RuH₂* + H* → RuH* + H₂* on Al-terminated RuAl(100) was studied in r2SCAN+rVV10//rev-vdW-DF2 (remark: the same calculation in rev-vdW-DF2 missed its lab check; a stray imaginary mode, so a lower structure may lie near; a lower minimum lies just before the saddle; no saddle was found on the path), where its peak energy of the proposed reaction pathway with respect to the separately adsorbed reactants equals 1.21 eV.

the reaction AlH3Br* + TiBr3* → TiHBr3* + AlH2Br* on Al-terminated Al3Ti(110) was studied in optB88-vdW//rev-vdW-DF2 (remark: the same calculation in rev-vdW-DF2 missed its lab check; the program warned about an electronic state; no saddle was found on the path), where its peak energy of the proposed reaction pathway with respect to the separately adsorbed reactants equals 0.20 eV.

Within optB88-vdW//rev-vdW-DF2, the conversion of Al(CH₃CH(CH₂)CH₃)2* and TiF₄* to Al(CH₃CH(CH₂)CH₃)2F* and TiF₃* on aluminum-terminated γ-TiAl(110) (remark: the same calculation in rev-vdW-DF2 missed its lab check; no saddle was found on the path) is found to have a peak energy of the proposed reaction pathway with respect to the separately adsorbed reactants of 0.46 eV.

HCl* + O* → OH* + Cl* on an Al-terminated Al₃Ta(110) slab was studied in rev-vdW-DF2 (remark: this method missed its lab check; no saddle, as the path falls straight to the products; the top lies below the separated reactants or products), where its peak energy of the proposed reaction pathway with respect to the separately adsorbed reactants equals -0.20 eV.

the reaction HCl* + O* → OH* + Cl* on Mo/N-terminated β-Mo2N(001) was studied in optB88-vdW//rev-vdW-DF2 (remark: the same calculation in rev-vdW-DF2 missed its lab check; no saddle, as the path falls straight to the products; the top lies below the separated reactants or products), where its peak energy of the proposed reaction pathway with respect to the separately adsorbed reactants equals -0.49 eV.

Within r2SCAN+rVV10//rev-vdW-DF2, the reaction HCl* + O* → OH* + Cl* on Mo(321) (remark: the same calculation in rev-vdW-DF2 missed its lab check; a lower minimum lies just before the saddle; no saddle was found on the path; the top lies below the separated reactants or products) is found to have a peak energy of the proposed reaction pathway with respect to the separately adsorbed reactants of -0.07 eV.

the formation of HCl* and Zn* from ZnCl* and H* on Ir(111) was studied in optB88-vdW//rev-vdW-DF2 (remark: the same calculation in rev-vdW-DF2 missed its lab check; no saddle was found on the path; the top lies below the separated reactants or products), where its peak energy of the proposed reaction pathway with respect to the separately adsorbed reactants equals 1.38 eV.

the ε-TaN(10-11) surface reaction Ta(NH₂)Br₂(ad) + H(ad) → Ta(NH₂)Br(ad) + HBr(ad) (N termination) was studied in RPBE//rev-vdW-DF2 (remark: no saddle, and the path may rise further), where its peak energy of the proposed reaction pathway with respect to the separately adsorbed reactants equals 3.11 eV.